DFT results

the asymmetric 12.7° tilt grain boundary about [110], (-6 6 7)/(-7 7 5) in CsCl-type NiAl by DFT (r2SCAN) -> area-normalised excess volume 0.22 Å, minimum Al–Al separation 2.52 Å, d_min(Al-Ni) 2.27 Å, minimum Ni–Ni separation 2.37 Å